Within PBEsol, a film, in (100) orientation, of intermetallic Mn2Pt5Zn (thickness ≈ 8 Å, indexed as {110} in the underlying cubic cell, Fe substituted for the outermost Mn) is found to have a nearest-neighbor distance averaged over all atoms of 2.556 Å, a vertical height h between the lowest and highest atoms of 7.246 Å and a distance from a substituent to the closest unsubstituted atom of the slab of 2.495 Å.